DFT results

## F adatom on C-precovered, Al-terminated Al₃Ta(110) (9.3 C/nm²), 1.4 nm² cell
rev-vdW-DF2 results
remark: the surface itself rearranges; the layer rearranges into a lower form than its reference; the search may have missed a lower arrangement of the layer; may include a further rebuilding of the surface
shortest bond from adsorbate F to surface Al: 1.86 Å